HSE predicts that the (110) Y₂ScZn surface (P4mm) (9.7 Å thick layer) (remark: doubtful: it includes the strain energy of another functional's geometry) has a surface energy of 1.03 J/m2.
r²SCAN predicts that the point defect Zn_Sn in Ca₅Sn₂Sb (Fmmm) (1/8 substitution) has a substitution energy of 1.66 eV.
r2SCAN+D3(BJ)-ATM gives the (112̄0) VMoN₂ surface (P6̄m2) (5.6 Å thick layer) a surface energy of 3.08 J/m2.
r²SCAN predicts that the point defect Ti_Sc (4-fold site) in CaMgSc₄O₈ (R3m) (1/16 substitution) has a lattice constant a of 6.255 Å, a lattice constant c of 15.52 Å, a mean distance from the doped site to its 4 nearest neighbours of 1.961 Å and a change in volume per atom of -0.429 %.
HSEsol gives the (101) Hf₄InSn surface (P4/mcc) (6.5 Å thick layer) a computed band gap of 0.00 eV.
GGA-PBEsol gives the (110) Nb₅Ru surface (P4/mmm) (6.8 Å thick layer) a surface energy of 2.58 J/m2.
GGA-PBEsol gives the point defect V_Au× (next to 8 Ag and 4 Au) in Au₃Ag₂ (P4/m) (30-atom cell, Au-rich growth conditions) a formation energy of 1.05 eV.
r²SCAN predicts that the point defect Mn_Ag (3-fold site) in Ag₂SiS₃ (P2₁/c) (1/8 substitution) has a net spin moment of the cell of 4.083 μB and a largest spin moment on one atom of 3.913 μB.
HSE predicts that the (111) surface of Rh6Al2B (Fm-3m) (9.0 Å film) (remark: doubtful: it includes the strain energy of another functional's geometry) has a surface energy of 1.94 J/m2.
DFT-LDA gives the point defect C_N (site 3 of 3) in In₄AlN₅ (I4̄m2) (1/25 substitution) (remark: doubtful: it includes the strain energy of another functional's geometry) a substitution energy of 4.60 eV.
HSE12s gives the (010) LaZn₅Ga₂ surface (Immm) (14.1 Å thick layer) (remark: doubtful: it includes the strain energy of another functional's geometry) a surface energy of 0.97 J/m2.
MS-B86bl predicts that InAu3Sb (Pmmn) has a density of states within about 0.4 eV of the Fermi level of 0.382 states/eV per atom.
SevenNet-l3i5 (machine-learned potential) gives a neutral Mo-on-S antisite (site 2 of 3) in Mo3VS6Se2 (P-6m2) (36-atom cell, from the pure elements) (remark: doubtful: it includes the strain energy of another functional's geometry) a formation energy of 4.08 eV.
DFT-LDA gives the (110) surface of Ti4VPd3 (P4/mmm) (10.2 Å film) a density of states within about 0.2 eV of the Fermi level of 1.399 states/eV per atom, a spin polarisation near the Fermi level of 8.67 % and a largest spin moment on one atom of 1.463 μB.
GGA-PBEsol gives Nb4Ru5Co (C2/m) a formation energy of -0.20 eV/atom.
r²SCAN predicts that K₂AgSb (Cmcm) has a lattice constant a of 10.47 Å, a lattice constant b of 8.359 Å and a lattice constant c of 6.270 Å.
r²SCAN gives the (110) Zr₅Ru₄Cu surface (P4/mmm) (9.1 Å thick layer) a work function of 4.20 eV.
GGA-PBEsol predicts that the (110) Ba₅Ca surface (Amm2) (9.1 Å thick layer) (remark: doubtful: the cells may differ in a second way, such as a distortion that only some of them made, so their differences needn't come from the stated change) has a work function of 2.38 eV.
PBEsol+DMFT predicts that ScFe₆Ge₄ (R3̄m) (remark: not the ground state) has a largest lasting moment of a d shell in the paramagnet of 1.559 μB, a largest instantaneous moment of a d shell of 2.223 μB and a mass enhancement of the quasiparticles of 3.692.
r2SCAN+SOC predicts that the point defect Ta_Nb (site 2 of 6) in Nb₆WCN₆ (P3m1) (16.7% Ta doping) has a density of states within about 0.4 eV of the Fermi level of 0.127 states/eV per atom.
HSE predicts that RuCu₈Al₃ (P3m1) has a density of states within about 0.4 eV of the Fermi level of 0.270 states/eV per atom.
HSE gives a sheet of Pb3CdSSe3 (Imm2) (2 layers) a computed smallest direct gap of 1.576 eV and a hole mass (harmonic mean over directions) of 0.212 m_e.
HSEsol gives a (001) film of ScTiIr (about 8 Å thick (on the ordered crystal's own axes), with Y for the outermost Sc) (remark: doubtful) a work function of 2.97 eV.
r²SCAN gives Ti3Pt2PdZn2Al (Amm2) a density of states within about 0.4 eV of the Fermi level of 0.614 states/eV per atom.
BEEF-vdW predicts that the point defect Li_Si (site 1 of 2) in β-FeSi₂ (1/16 substitution) (remark: doubtful: the moment doesn't fit the electron count, so bands are partly filled on this k-mesh) has a net spin moment of the cell of 1.477 μB and a largest spin moment on one atom of 0.920 μB.
GGA-PBEsol predicts that the (010) surface of TiNb2Mo3 (Amm2) (6.8 Å film) has a work function of 4.73 eV.
rev-vdW-DF2 gives a neutral N vacancy (next to 1 Al and 5 Sc) in YSc4AlN6 (Pm) (24-atom cell, from the pure elements) (remark: doubtful: it includes the strain energy of another functional's geometry) a formation energy of 3.68 eV.
r2SCAN+rVV10+SOC predicts that the point defect V_Ca× (next to 4 Au and 3 Ga) in Ca₄AuGa₃ (Pmm2) (supercell of 32 atoms) has a density of states within about 0.4 eV of the Fermi level of 0.523 states/eV per atom.
GGA-PBEsol predicts that the point defect V_N× (next to 3 Al and 1 Sc) in Sc₂GaAl₅N₈ (Cm) (supercell of 32 atoms) (remark: doubtful) has a net spin moment of the cell of 0.125 μB and a largest spin moment on one atom of 0.016 μB.
GGA-PBEsol gives the (001) Y₄PdNi surface (C2/c) (10.2 Å thick layer) a work function of 3.07 eV.
r²SCAN predicts that Sr7CaMg2Zn6 (Fmm2) has a density of 3.753 g/cm³, a mean distance to the nearest neighbour of 3.305 Å, a lattice constant a of 11.10 Å, a lattice constant b of 15.75 Å, a lattice constant c of 11.08 Å and a mean distance from Sr to its 14 nearest neighbours of 3.639 Å.
HSE gives the point defect V_Pt× (site 1 of 2) in Ba₈Pt₃Pd₂ (C2/m) (supercell of 26 atoms) a density of states within about 0.4 eV of the Fermi level of 0.440 states/eV per atom.